When the reaction [C2H6N]* + HfCp(OMe)3 → OMe* + [C2H6N]Hf(C5H5)(OMe)2 (HfCp(OMe)3 = (cyclopentadienyl)trimethoxohafnium) at a full inhibitor layer of bis(dimethylamino)dimethylsilane (bound by SiMe2(NMe2)2 → SiC4H12N* + C2H6N*; 1.3 per nm²) on clean tungsten (110) surface (at a gas pressure of 10 Pa, in a 1.48 nm² simulation cell) is calculated with transition-state theory on optB88-vdW//r²SCAN+rVV10 (remark: not checked against measurements; a structure isn't fully relaxed; from a constrained structure, not a true saddle; with estimated vibrations), the log10(k/s⁻¹) from the adsorbed state at 250 °C is -8.2.